Calculated properties

Y$_3$CuO$_5$ in P2$_1$/m | r²SCAN | density 5.29 g/cm³ | decomposition energy (negative if stable) 58 meV/atom | E$_{coh}$ 6.64 eV atom⁻¹
TaFe$_2$B$_4$ in Immm | r²SCAN | density 9.23 g/cm³ | decomposition energy (negative if stable) 35 meV/atom | E$_{coh}$ 6.43 eV atom⁻¹ | DOS at E$_F$ 0.31 per eV per atom
CaY$_2$O$_4$ in Fd$\bar{3}$m | r²SCANh | net spin moment 0.0 Bohr magnetons per atom
Cu$_2$Ga$_2$O$_5$ in P4/mmm | r²SCAN | cell volume per atom 13 Å³ per atom